Computed values

silicon grain boundary diffusion in fcc rhodium at the Σ9 (114)[1-10] symmetric tilt GB
functional: PBEsol
remark: the same calculation in r2SCAN missed its lab check
energy of the substitutional Si above the most stable state of Si there: 0.00 eV
energy of the pair of substitutional Si and a vacancy on Rh sites above the most stable state of Si there: 1.13 eV
energy of the Si interstitial or interstitialcy above the most stable state of Si there: 1.83 eV

Si diffusion along the Σ3(111)[1-10] symmetric tilt GB in bcc Mo
functional: PBEsol
remark: the same calculation in r2SCAN missed its lab check
energy of the substitutional Si above the most stable state of Si there: 0.00 eV
energy of the Si interstitial or interstitialcy above the most stable state of Si there: 0.17 eV

Si diffusion along the Σ9 (114)[1-10] STGB in bcc W
functional: PBEsol
remark: the same calculation in r2SCAN missed its lab check
energy of the substitutional Si above the most stable state of Si there: 0.00 eV
energy of the pair of substitutional Si and a vacancy on W sites above the most stable state of Si there: 1.79 eV
energy of the Si interstitial or interstitialcy above the most stable state of Si there: 0.54 eV